| compound | symmetry | functional | remark | ΔH_mix relative to KTl3F4 (Pm) and KIn3F4 (Pm) [meV per atom] |
|---|---|---|---|---|
| KTlIn2F4 | Pm | MS0 | doubtful: the cell and its end members may not have kept one structure | -14.65 |